Formula; Space group; Case; Method; Remark; Result
W4S5Se3; Cm; +0.5% uniaxial strain along [001]; PBE+D3(BJ); -; "longest distance from W to its first shell of neighbours 2.533 Å; mean transverse strain -0.083 %"
rock-salt TiC; -; +2% biaxial strain parallel to (111); DFT (PBE); -; lowest optical phonon at the zone centre (negative if imaginary) 462.0 cm⁻¹
NiAu7; Fm-3m; -; DFT-LDA; doubtful; density of states within about 0.2 eV of the Fermi level 0.386 states/eV per atom
TiSnSe4; -; free-standing 2D crystal; DFT (PBEsol); -; "lattice constant a 3.577 Å; lattice constant b 6.524 Å; mean distance to the nearest neighbour 2.583 Å; height between the outermost atoms 3.149 Å; shortest distance from Sn to its first shell of neighbours 2.686 Å; longest distance from Sn to its first shell of neighbours 2.735 Å"